Computed values

ωB97X-D3(BJ) gives gaseous Mn(OH)(Me-amd)⁻ (quintet, anion of: (N,N'-dimethylacetamidinato)(hydroxo)manganese) a d(Mn–O) of 1.889 Å, a minimum center–ligand bond length r(Mn–N) of 2.063 Å, a longest Mn(center)–N(ligand) distance of 2.425 Å, a θ(N–Mn–N) of 59 degrees, a N-Mn-O bond angle (min.) of 117 degrees and a maximum N-Mn-O angle of 176 degrees.